intermetallic CaPd6Sn4 (space group P-6m2, #187) | r²SCAN | computed E_g (with SOC): 0.00 eV
intermetallic Pd6GaBi (space group P4/mmm, #123) | HSE06 | computed E_g (with SOC): 0.00 eV
intermetallic Ca4PtCu (space group C2/c, #15) | r²SCAN | computed E_g (with SOC): 0.00 eV
indium bismuth antimonide In2BiSb (space group P-4m2, #115) | HSE06 | computed E_g (with SOC): 0.00 eV